r2SCAN+D3(BJ) gives a sheet of WTe2 (space group Pmn21) (1 layer) a mean distance to the nearest neighbour of 2.744 Å, a height between the outermost atoms of 4.151 Å, a lattice constant a of 3.491 Å and a lattice constant b of 6.278 Å.
r2SCAN gives a neutral interstitial fluorine atom in Ga₃AsN₂ (space group Cmc2₁) (36 atoms per supercell) a largest shift of a host atom of 0.330 Å.
PBE gives L10 MnGa (110) (9.6 Å thick layer) a work function of 4.54 eV.
PBEsol gives chlorine substituting for sulfur (next to 3 Hg and 1 Zn) in ordered Mg₀.₂₅Hg₀.₂₅Zn₀.₅S (space group P3m1) (1 of 16 replaced) a theoretical widest gap near the Fermi level of 0.885 eV and a theoretical gap between filled and empty levels of 0.000 eV.
PBEsol gives Zr₄CN₃ (space group Pm3̄m) an elastic Debye temperature of 691.4 K.
HSEsol predicts that ordered Sb₂Se₀.₅S₀.₅Te₂ (space group Pm) has a theoretical band gap of 0.57 eV.
PBEsol predicts that the (100) surface of LaFeSi (space group P4/nmm) (6.1 Å film) has a mean distance to the nearest neighbour of 2.451 Å, a distance between the film's outermost nuclei of 4.446 Å and a shortest distance between two atoms of 2.264 Å.
LAK gives 2H-copper aluminum oxide (space group P6₃/mmc) a theoretical widest gap near the Fermi level of 2.365 eV and a theoretical gap between filled and empty levels of 2.365 eV.
PBE+D3 predicts that chlorine substituting for oxygen (2-fold site) in Al₂H₃P₃O₉ (space group P6₃/m) (1 of 18 replaced) (remark: doubtful: it includes the strain energy of another functional's geometry) has a substitution energy of 4.44 eV.
LDA predicts that In3GaP4 (space group P-43m) has a bulk modulus of 75 GPa.
PBEsol predicts that ZrTiNbN₃ (112̄0) (space group P3m1) (4.6 Å thick layer) has a mean distance to the nearest neighbour of 2.095 Å, a distance between the film's outermost nuclei of 3.072 Å and a shortest distance between two atoms of 1.991 Å.
r2SCAN predicts that a neutral O vacancy (site 3 of 3) in GeSi3O8 (space group Cmmm) (24-atom cell) has a theoretical widest gap near the Fermi level of 4.163 eV and a theoretical gap between filled and empty levels of 4.163 eV.
LDA gives a two-dimensional structure of MnFePBr (space group Pmm2) (1L) a net magnetic moment of 1.00 μB/atom.
PBE gives a neutral oxygen monovacancy (site 2 of 4) in YScSi₂O₇ (space group C2) (33-site supercell, all Δμ = 0 relative to the elemental phases) a formation energy of 5.95 eV.
PBE gives fluorine substituting for hydrogen (next to 2 Ga, 2 H and 1 Zr) in ZrGaH₃ (space group C2/c) (1 of 18 replaced) a density of states within about 0.4 eV of the Fermi level of 0.199 states/eV per atom.
LDA gives the (10-10) surface of Al2InGaO6 (space group P-3m1) (10.9 Å film) a theoretical band gap of 1.69 eV.